Computed values

formula & space group & theory & larger m*$_{DOS}$ of the two carrier types (r2SCAN) [m₀] \\
\hline
PdIBr & P21/c & a calculation of effective masses (r2SCAN on HSE06+D3's structure, without spin-orbit coupling) & 4.92 \\